DFT results

DFT-PBEsol run on orthorhombic Sn2GePb5 (space group #25), +3% biaxial strain in the (001) plane, other dimensions held finished: mean distance to the nearest neighbour = 2.875 Å, shortest distance from Sn to its first shell of neighbours = 2.791 Å, longest distance from Sn to its first shell of neighbours = 2.984 Å
DFT-PBEsol run on NbSSe, freestanding sheet, -1.5% biaxial strain in its plane finished: mean distance to the nearest neighbour = 2.488 Å, height between the outermost atoms = 3.257 Å, shortest distance from S to its first shell of neighbours = 2.440 Å, longest distance from S to its first shell of neighbours = 2.440 Å
DFT-PBE run on tetragonal InGaAs2 (space group #115), on the lattice of InGaP2 finished: mean distance to the nearest neighbour = 2.451 Å, mean distance from the As site to its 4 nearest neighbours = 2.486 Å
DFT-PBEsol run on trigonal Zr4Al2CN (space group #164), -4.5% uniaxial strain along [11-20], other dimensions held finished: mean distance to the nearest neighbour = 2.402 Å, shortest distance from Al to its first shell of neighbours = 2.939 Å, longest distance from Al to its first shell of neighbours = 3.227 Å
DFT-PBEsol run on monoclinic Pt3Zn3Sn2 (space group #6), +3.6% shear strain between [010] and [100] finished: mean distance to the nearest neighbour = 2.616 Å, shortest distance from Pt to its first shell of neighbours = 2.534 Å, longest distance from Pt to its first shell of neighbours = 3.224 Å
DFT-PBE run on orthorhombic CsInCl2 (space group #63), +3% shear strain between [100] and [001] finished: mean distance to the nearest neighbour = 3.171 Å, shortest distance from Cl to its first shell of neighbours = 3.009 Å, longest distance from Cl to its first shell of neighbours = 3.565 Å
DFT-r2SCAN run on monoclinic Ga2B3N3P2 (space group #8), on the lattice of Al2B3N3P2 finished: mean distance to the nearest neighbour = 1.715 Å, mean distance from the Ga site to its first shell of neighbours = 1.939 Å
DFT-PBEsol run on orthorhombic HfZrSnSiO8 (space group #47), +6.75% shear strain between [010] and [100] finished: mean distance to the nearest neighbour = 1.959 Å, shortest distance from Zr to its first shell of neighbours = 2.038 Å, longest distance from Zr to its first shell of neighbours = 2.181 Å
DFT-PBE run on rhombohedral aluminum oxide (space group #166), on the lattice of V2O3 finished: mean distance to the nearest neighbour = 1.749 Å, mean distance from the Al site to its 3 nearest neighbours = 1.749 Å
DFT-PBEsol run on rhombohedral IGZO (space group #160), +2% biaxial strain in the (0001) plane, other dimensions held finished: mean distance to the nearest neighbour = 2.009 Å, shortest distance from O to its first shell of neighbours = 1.954 Å, longest distance from O to its first shell of neighbours = 2.226 Å
DFT-PBEsol run on MnP-type iron monophosphide (space group #62), +2.25% shear strain between [010] and [001] finished: mean distance to the nearest neighbour = 2.215 Å, shortest distance from Fe to its first shell of neighbours = 2.215 Å, longest distance from Fe to its first shell of neighbours = 2.323 Å
PBE+D3(BJ) run on tetragonal PbOS (space group #129), on the lattice of MoOS finished: mean distance to the nearest neighbour = 2.379 Å, mean distance from the Pb site to its 4 nearest neighbours = 2.241 Å
DFT-PBE run on cubic Rb3NaMg4F12 (space group #229), +2.25% biaxial strain in the (111) plane, other dimensions held finished: mean distance to the nearest neighbour = 2.240 Å, shortest distance from Na to its first shell of neighbours = 2.867 Å, longest distance from Na to its first shell of neighbours = 2.925 Å
PBE+D3(BJ) run on monoclinic WTi3S3Se5 (space group #6), on the lattice of WMo3S3Se5 finished: mean distance to the nearest neighbour = 2.442 Å, mean distance from the Ti site to its 6 nearest neighbours = 2.471 Å
DFT (LDA) run on triniobium octaiodide, freestanding sheet finished: mean distance to the nearest neighbour = 2.780 Å, height between the outermost atoms = 3.994 Å, lattice constant a = 7.455 Å, mean distance from the I site to its first shell of neighbours = 2.807 Å
DFT-PBE run on trigonal Ga2CS (space group #156) (remark: doubtful) finished: mean distance to the nearest neighbour = 2.108 Å, mean distance from the Ga site to its first shell of neighbours = 2.053 Å
DFT-PBEsol run on tetragonal Ba2HgCdO4 (space group #123), on the lattice of Ba2HgZnO4 finished: mean distance to the nearest neighbour = 2.190 Å, mean distance from the Cd site to its 4 nearest neighbours = 1.993 Å
DFT-PBEsol run on Pb3ZrHf2O9 (space group P4/mmm), on the lattice of Ba3ZrHf2O9 finished: mean distance to the nearest neighbour = 2.252 Å, mean distance from the Pb site to its 12 nearest neighbours = 2.945 Å
DFT-PBE run on orthorhombic AgCuO4 (space group #74), +2% uniaxial strain along [010], other dimensions held finished: mean distance to the nearest neighbour = 1.960 Å, shortest distance from O to its first shell of neighbours = 1.886 Å, longest distance from O to its first shell of neighbours = 2.086 Å
DFT-PBE run on ScSbSeTe2, sheet, +0.5% uniaxial strain along a shortest lattice vector finished: mean distance to the nearest neighbour = 2.906 Å, height between the outermost atoms = 6.881 Å, shortest distance from Sb to its first shell of neighbours = 2.964 Å, longest distance from Sb to its first shell of neighbours = 3.074 Å, transverse strain in the plane = -0.124 %
DFT-PBE run on Sc3AlO6 (space group Cm), on the lattice of Ga3AlO6 finished: mean distance to the nearest neighbour = 1.953 Å, mean distance from the Sc site to its first shell of neighbours = 2.118 Å
DFT-PBEsol run on tetragonal Cu2PbSnTe4 (space group #82), +2.4% biaxial strain in the (100) plane, other dimensions held finished: mean distance to the nearest neighbour = 2.695 Å, shortest distance from Sn to its first shell of neighbours = 2.908 Å, longest distance from Sn to its first shell of neighbours = 2.912 Å
DFT-r2SCAN run on MoSSe, freestanding sheet, +1% biaxial strain in its plane finished: mean distance to the nearest neighbour = 2.458 Å, height between the outermost atoms = 3.185 Å, shortest distance from S to its first shell of neighbours = 2.423 Å, longest distance from S to its first shell of neighbours = 2.423 Å
DFT-PBE run on monoclinic NaSb (space group #14), +3% uniaxial strain along [100], other dimensions held finished: mean distance to the nearest neighbour = 3.091 Å, shortest distance from Sb to its first shell of neighbours = 2.900 Å, longest distance from Sb to its first shell of neighbours = 3.479 Å